HSE06+SOC run on Sr6YSc(BO3)6 (space group R-3), electrons finished: peak relaxation-time-normalized power factor at room temperature = 7.7 ×10¹⁰ W/(m K² s), peak relaxation-time-normalized power factor at 600 K = 12 ×10¹⁰ W/(m K² s), peak relaxation-time-normalized power factor at 900 K = 11 ×10¹⁰ W/(m K² s)
DFT (r2SCAN) run on tetragonal intermetallic Zr3Ni4Bi4 (space group I-42m, #121), at a temperature of 600 K finished: frequency at 50% cumulative lattice thermal conductivity for 100 nm grains = 51 cm-1, frequency at 90% cumulative lattice thermal conductivity for 100 nm grains = 110 cm-1
r2SCAN+U run on orthorhombic FeBO3 (space group Pnma, #62), at a temperature of 600 K finished: a-axis lattice thermal conductivity of a single 100 nm grain = 4.5 W/(m·K), lattice thermal conductivity along the b axis within a single 100 nm grain = 4.7 W/(m·K), c-axis κ_ph within one 100 nm crystallite = 4.2 W/(m·K)
DFT (r2SCAN) run on tetragonal Sb2O(SO4)2 (space group P4_12_12, #92) (remark: signs depend on the cell's orientation) finished: d14 = -18.8 pC/N
HSE06+SOC run on YB2C2 (space group P4/mbm), holes finished: S at carrier concentration 1e+18 cm⁻³ and T = 900 K = -12 μV K⁻¹, S at carrier concentration 1e+19 cm⁻³ and T = 900 K = -12 μV K⁻¹, S at carrier concentration 1e+20 cm⁻³ and T = 900 K = -12 μV K⁻¹, S at carrier concentration 1e+21 cm⁻³ and T = 900 K = -13 μV K⁻¹
r2SCAN+SOC run on MoAlB MAB phase, holes (remark: The undoped crystal's own electrons and holes change the coefficient by 10 μV/K or more up to 10²¹ per cm³ at 300 K, up to 10²¹ at 600 K and up to 10²¹ at 900 K, and the second set's often at heavier doping and lower temperature too. Those values, of which some even have their sign reversed, hang on the overlap, and on giving electrons and holes the same relaxation time. r2SCAN can close a real gap. HSE06 gives these bands no gap) finished: S at carrier concentration 1e+18 cm⁻³ and T = 900 K = -15 μV K⁻¹, S at carrier concentration 1e+19 cm⁻³ and T = 900 K = -15 μV K⁻¹, S at carrier concentration 1e+20 cm⁻³ and T = 900 K = -14 μV K⁻¹, S at carrier concentration 1e+21 cm⁻³ and T = 900 K = -4 μV K⁻¹
HSE06+SOC run on Cd3BeTe4 (space group P-43m), holes finished: S at carrier concentration 1e+18 cm⁻³ and T = 600 K = 594 μV K⁻¹, S at carrier concentration 1e+19 cm⁻³ and T = 600 K = 397 μV K⁻¹, S at carrier concentration 1e+20 cm⁻³ and T = 600 K = 207 μV K⁻¹, S at carrier concentration 1e+21 cm⁻³ and T = 600 K = 69 μV K⁻¹
r2SCAN+SOC run on ThNBr (space group P4/nmm), holes finished: peak relaxation-time-normalized power factor at room temperature = 34 ×10¹⁰ W/(m K² s), peak relaxation-time-normalized power factor at 600 K = 64 ×10¹⁰ W/(m K² s), peak relaxation-time-normalized power factor at 900 K = 78 ×10¹⁰ W/(m K² s)
DFT (r2SCAN) run on orthorhombic ZnSiAsP (space group I2_12_12_1, #24) finished: powder SHG coefficient = 57.1 pm/V, d_max for E(2ω) ∥ E(ω) = 78.0 pm/V, Miller δ = 0.074 pm/V
r2SCAN+rVV10 run on ZrNCl (space group R-3m) finished: average on-site IFC (Zr) = 318 N/m, average on-site IFC (N) = 270 N/m, average on-site IFC (Cl) = 82 N/m
r2SCAN+SOC run on rhombohedral InF3 (indium fluoride) (space group R-3c, #167), holes (remark: The holes are so heavy that they may hop rather than move in bands, which the calculation assumes) finished: S at carrier concentration 1e+18 cm⁻³ and T = 300 K = 797 μV K⁻¹, S at carrier concentration 1e+19 cm⁻³ and T = 300 K = 599 μV K⁻¹, S at carrier concentration 1e+20 cm⁻³ and T = 300 K = 403 μV K⁻¹, S at carrier concentration 1e+21 cm⁻³ and T = 300 K = 220 μV K⁻¹
DFT (r2SCAN) run on Ge3Sb2O9 (space group P63/m), Ge 3d core level, reference: germanium, in space group 227 finished: binding energy relative to the valence band maximum = 29.50 eV, core-electron binding energy shift (ΔCEBE) = 0.14 eV, initial-state contribution to the binding energy shift = -0.98 eV, final-state part of the XPS binding energy shift = 1.13 eV
DFT (r2SCAN) run on tetragonal Nb3Ge2 (niobium germanide) (space group P4/mbm, #127) finished: resistivity ρ_a at room temperature = 51 μΩ-cm, resistivity parallel to c at room temperature = 130 μΩ-cm
DFT (r2SCAN) run on double perovskite Ba2MgUO6 (remark: has imaginary modes) finished: low-frequency dielectric constant = 18.3
r2SCAN+rVV10 and r2SCAN run on tetragonal Ga4GeSb2Te (space group I-42m, #121) finished: effective e_33 along the optimum direction = 0.33 C/m2, largest longitudinal piezoelectric charge coefficient = 3.9 pC/N, largest shear piezoelectric strain coefficient = 7.0 pC/N, absolute value of the hydrostatic piezoelectric charge coefficient = 0.0 pC/N, longitudinal g_max = 26.3 mV m/N, largest squared thickness coupling factor = 0.7 %
DFT (r2SCAN) run on orthorhombic Sr2SnO4 (strontium tin oxide) (space group Pbam, #55) finished: O a-axis RMS displacement at 298 K = 0.080 angstrom, r.m.s. amplitude of vibration of oxygen parallel to the b axis at 298 K = 0.080 angstrom, u_rms,∥c(O, 298 K) = 0.079 angstrom